When the reaction SiH3CH3* → SiH2CH3* + H* on Co/Si-terminated CoSi(100) precovered with 4.3 PF3 per nm² (1.17 nm² cell) is calculated with optB88-vdW//rev-vdW-DF2 (remark: not checked against measurements), the reaction energy for separately adsorbed reactants and products is 0.18 eV.
When an Ag atom occupying a Ti lattice site in antiferrodistortive strontium titanium oxide (total spin moment of 1 μB in the 0 charge state and 2 μB in the -1 charge state) is calculated with DD-r²SCAN (remark: one charge is never the lowest (negative U); depends on the cell's size; may include a distortion of the host itself; from an extrapolated curve; such barriers missed their lab check, and real ones can be far lower), the classical hole capture barrier at charge -1 from the configuration coordinate diagram is 0.00 eV.
We ran r2SCAN meta-GGA on Pca2₁ HfO2 with 6.25% Gd on cation sites, compensated by vacancies on 1.56% of O sites ((111) film under 0% biaxial strain, one quasirandom Hf30Gd2O63 supercell, lowest of the unconstrained polarization-reversal paths found, 32 f.u. reversed) (remark: not checked against measurements) and found that its switching barrier Eb is 47.0 meV per formula unit.
We ran DD-r²SCAN on a Ca atom occupying an Al lattice site adjacent to H in an interstitial position in AlN (aluminium nitride) (total spin moment of 1 μB in the -1 charge state and 0 μB in the -2 charge state) (remark: one charge is never the lowest (negative U); the pair isn't bound at some charges; such values missed their lab check) and found that its E_rel (q = -1, from the q = -2 geometry) is 1.21 eV, its Huang–Rhys factor S for relaxation in charge state -1 from the geometry of charge state -2 is 19, its effective phonon energy ħΩ in charge state -1, along the -1/-2 configuration coordinate is 57 meV, its E_rel (q = -2, from the q = -1 geometry) is 1.48 eV, its Huang–Rhys factor S for relaxation in charge state -2 from the geometry of charge state -1 is 21 and its effective phonon energy ħΩ in charge state -2, along the -1/-2 configuration coordinate is 67 meV.